First-principles data

Compound  Space group  Case  Functional  Remark  Extrinsic diffusion activation energy (fixed vacancy concentration) [eV]
cubic CoSi2  Fm-3m  vacancy-mediated migration of Rh, substitutional on the Co site, paired with V_Co  PBEsol on r²SCAN geometries  the same calculation in r2SCAN missed its lab check; an upper bound  2.41
cubic AlSc  Pm-3m  vacancy-mediated migration of Ga, starting from Ga_Sc + V_Sc, lowest-energy pair with Ga moved to the Al site  PBEsol on r²SCAN geometries  the same calculation in r2SCAN missed its lab check; the whole cell distorts, so it may depend on the cell's size; an upper bound  0.99